Computed values

Formula; Space group; Case; Functional; Remark; Result; experiment
ZnTe; F-43m; +1% biaxial strain in the (111) plane; bond-order (force field); -; "elastic strain energy 1.629 meV per atom; mean biaxial stress (tension positive) 0.926 GPa"; -
YAl3O6; R3; -; HSE06@PBE; -; calculated smallest direct gap 6.711 eV; -
cubic barium titanate; Pm-3m, No. 221; in the unit cell of PbTiO3; HSE06; -; calculated smallest direct gap 3.305 eV; unstrained BaTiO3 (Pm-3m): band gap = 3.41 eV (thermal gap from high-temperature equilibrium conductivity (above 600 C), conductivity minimum vs PO2)
AgF6Li2; P42/mnm, No. 136; -; PBEsol; doubtful; DOS near EF (about ±0.4 eV) 0.356 states/eV per atom; -
HfNb2Si4Ta; Pmmm, No. 47; external pressure of 20 GPa; WC; -; DOS near EF (about ±0.2 eV) 0.434 states/eV per atom; -
Pb3SnO4; Imma; -; HSE03; -; calculated energy band gap 1.3 eV; -
CHf2Si; R-3m, No. 166; ε_biax = -2% in the (0001) plane; PBE; doubtful: the k-mesh, or the interpolation on it, may be too coarse; "DOS near EF (about ±0.2 eV) 0.346 states/eV per atom; average band velocity magnitude at EF 5.751 10⁵ m/s"; -
MgGe2SiO5; P3m1; -; rVV10; -; "a-axis lattice constant 3.014 Å; unit-cell edge length c 15.40 Å; ρ 3.805 g/cc; mean nearest-neighbour distance 1.936 Å"; -
ordered W0.5Mo0.5; Cmmm, No. 65; ε_biax = +1% in the (100) plane; PBEsol; -; "a-axis lattice constant 3.121 Å; lattice constant b 4.487 Å; unit-cell edge length c 4.498 Å; ρ 14.75 g/cc; mean nearest-neighbour distance 2.733 Å; shortest W–neighbor distance in the first coordination shell 2.733 Å"; -
Mo2ScTa; P2/m, No. 10; -; PBE; -; "shortest Ta–neighbor distance in the first coordination shell 2.754 Å; maximum first-shell bond length around tantalum 3.298 Å"; -
ScNbO4; P-4m2; -; GLLB-SC; -; hole effective mass (harmonic mean over directions) 1.290 m_0; -
Cr2O5 (dichromium pentoxide); Pmmn, No. 59; -; rev-vdW-DF2; doubtful; cell volume per atom 13 Å3/atom; -